Calculated properties

crystal	space group	case	theory	remark	V/N [Å3/atom]
Gd3ScO	Pm-3m	at 6 GPa	SevenNet-0 (machine-learned potential)	not the ground state	22.2